First-principles data

formula, space group, functional, result
La₂GeRuO₈, C2, r2SCAN, number of electrons in occupied 4p states per Ge atom 0.9; occupied Ge 4p band centre relative to the VBM -4.17 eV; number of electrons in occupied 4d states per Ru atom 5.4; occupied Ru 4d band centre relative to the VBM -5.29 eV; number of electrons in occupied 2p states per O atom 4.8; occupied O 2p band centre relative to the VBM -2.99 eV
MoPt6Cu, P4/mmm, r2SCAN, ρλ along the worst axis 16.1 ×10⁻¹⁶ Ω m²
Sc₂Pt₉Zn, P4/mmm, r2SCAN, 450 nm reflectance 68 %; 550 nm reflectance 61 %; 633 nm reflectance 53 %; 650 nm reflectance 52 %
Ag₂Ta₂(P₂O₇)₃, P6₃/m, r2SCAN, energy above the hull (EAH) 0.0 meV atom⁻¹; cohesive energy (E_coh) 5.60 eV/atom; calculated density 4.00 g/cm3; formation energy with SOC -2.321 eV/atom
BiGe₅Te₄, I4/mmm, r2SCAN+rVV10, calculated density 6.90 g/cm3
Hg2TcF6, P-1, r2SCAN, ⟨q_Bader⟩(Hg) 0.81 e; ⟨q_Bader⟩(Tc) 2.42 e; ⟨q_Bader⟩(F) -0.67 e
La₄Rh₃Si, Pmm2, r2SCAN, absorptive part of the interband relative permittivity at 0.5 eV 50; absorptive part of the interband relative permittivity at 0.75 eV 44; absorptive part of the interband relative permittivity at 1 eV 35; absorptive part of the interband relative permittivity at 1.25 eV 30; absorptive part of the interband relative permittivity at 1.5 eV 27; absorptive part of the interband relative permittivity at 2 eV 24
Cs₂Au₂UTe₄, C2/m, r2SCAN+rVV10, net magnetization 0.0 μB per atom
NpIr₅P₂, Immm, r2SCAN, DOS at the Fermi level (SOC included) 0.29 per eV per atom
ScHf₂P₂, P4/mbm, r2SCAN, single-crystal elastic constant C11 245 GPa; single-crystal elastic constant C12 72.5 GPa; single-crystal elastic constant C13 83.2 GPa; single-crystal elastic constant C33 274 GPa; single-crystal elastic constant C44 110 GPa; single-crystal elastic constant C66 88.9 GPa
ordered Sr₀.₅Ca₀.₅Si, Pmc2₁, r2SCAN, "free-carrier plasma frequency 2.05 eV; vF,rms 3.72 ×10⁵ m/s; product of electrical resistivity ρ and carrier mean free path λ 49.8 ×10⁻¹⁶ Ω m²; minimum plasma frequency 1.57 eV; max. plasma freq. 2.50 eV; ρλ product along the best axis 34.4 ×10⁻¹⁶ Ω m²"
Y₃NiAl₃Ge₂, P6̄2m, r2SCAN, unscreened Drude plasma energy 3.20 eV; smallest principal Drude plasma energy ħω_p 2.78 eV; lowest plasmon excitation energy 15.30 eV; total solar absorptance of an opaque surface 49 %; daylight transmittance of a 10 nm film 23 %; hyperbolic bandwidth 0.00 eV
Hf2TiN2, Pnma, r2SCAN, C_abs/V of a small sphere in water (400–700 nm) 19 μm²/μm³; C_abs/V of a small sphere in water (700–1350 nm) 5.1 μm²/μm³
GeSbTe, Pnna, r2SCAN+rVV10, theoretical lowest direct bandgap 0.87 eV; theoretical E_gap with SO coupling 0.74 eV
ScNiIrSn, F4̄3m, r2SCAN, number of electrons in occupied 5s states per Sn atom 1.3; centroid of the occupied Sn 5s PDOS (EF = 0) -8.99 eV; number of electrons in occupied 5p states per Sn atom 3.0; centroid of the occupied Sn 5p PDOS (EF = 0) -4.33 eV
TiPt₂Zn₃, C2/m, r2SCAN, DOS at the Fermi level (SOC included) 0.29 per eV per atom; spin-orbit-corrected cohesive energy E_coh 3.84 eV/atom
Na2W4O13, P-1, r2SCAN, cell volume per atom 14 Å^3/atom
MgTa₂Ir₂, P4/mbm, r2SCAN, size of the Ta NMR quadrupolar coupling CQ 2097 MHz; highest nuclear quadrupole resonance frequency of tantalum 447 MHz
hcp dysprosium, P6₃/mmc, r2SCAN, DOS at the Fermi level 0.87 per eV per atom
PdPt₄Au, P4/mmm, r2SCAN, absorptive part of the interband relative permittivity at 0.5 eV 144; absorptive part of the interband relative permittivity at 0.75 eV 74; absorptive part of the interband relative permittivity at 1 eV 52; absorptive part of the interband relative permittivity at 1.25 eV 39; absorptive part of the interband relative permittivity at 1.5 eV 30; absorptive part of the interband relative permittivity at 2 eV 19
Mo₂Fe₃Si, P6₃/mmc, r2SCAN, "free-carrier plasma frequency 3.27 eV; vF,rms 3.26 ×10⁵ m/s; product of electrical resistivity ρ and carrier mean free path λ 16.3 ×10⁻¹⁶ Ω m²; minimum plasma frequency 2.83 eV; max. plasma freq. 3.47 eV; ρλ product along the best axis 14.9 ×10⁻¹⁶ Ω m²"
La6Fe9Al4As, I4/mcm, r2SCAN, E_f -0.3 eV/atom
KCaBeF₅, C2/c, r2SCAN + SOC, valence-band spin splitting 0.00 meV; spin-splitting parameter α of the valence band 0.00 eV Å; conduction band spin-splitting energy 0.00 meV; conduction-band spin-splitting coefficient α 0.00 eV Å
YPu₃Te₄, Cmmm, r2SCAN+rVV10, mean Y Bader volume 17.2 Å^3; mean Pu Bader volume 23.8 Å^3; mean Te Bader volume 39.1 Å^3
C₁₇H₁₃NO₂, P2₁, r2SCAN+rVV10 shifted to the HSE06 gap, "principal refractive index at 589 nm (37° from a) 1.76; refractive index along the b axis at 589 nm 2.14; n (λ = 589 nm, E at 49° to c) 2.26"
Ca₂Zn₃Si, Fmmm, r2SCAN, C_abs/V of a small sphere in water (400–700 nm) 25 μm²/μm³; C_abs/V of a small sphere in water (700–1350 nm) 5.6 μm²/μm³
In₂MoTeO₈, Cmmm, r2SCAN, ε′(633 nm) 3.1; Im(ε) at 633 nm 0.99
NaBiVCl₆, P3̄1c, r2SCAN+U+rVV10, on-site magnetic moment m_V 2.50 μB
Ra₃CaAm₂O₉, P3̄m1, HSE06, theoretical electronic band gap 3.0 eV
Y₂NiAl₂, Immm, r2SCAN, Fermi-level DOS projected onto Y 4d orbitals (per eV per Y atom) 1.06; Fermi-level DOS projected onto Ni 3d orbitals (per eV per Ni atom) 0.61; Fermi-level DOS projected onto Al 3p orbitals (per eV per Al atom) 0.48
BaBiAuTe₃, P2₁/m, r2SCAN+rVV10 shifted to the HSE06 gap, theoretical absorption onset relative to the band gap 0.56 eV; direct absorption onset at α = 10 μm⁻¹ 2.07 eV; coefficient of direct absorption for 589 nm light 11 per μm; ideal PCE at 0.5 μm absorber thickness (direct transitions only) 20.3 %
osmium ditelluride, Pa3̄, r2SCAN, bulk modulus K 140 GPa